Computed values

| Crystal | Space group | System | Functional | Workfunction [eV] |
|---|---|---|---|---|
| Ru2PtCoAl2 | P4mm | (110) surface, 6.2 Å thin film | PBE | 4.8 |
| TiSi | - | (100) film, about 10 Å thick | PBE | 2.8 |
| γ-TiCu | P4/nmm | (001) surface, 11.8 Å film | PBE | 4.2 |
| PtCdPb | F-43m | (110) surface, 11.5 Å thin film | PBEsol | 4.3 |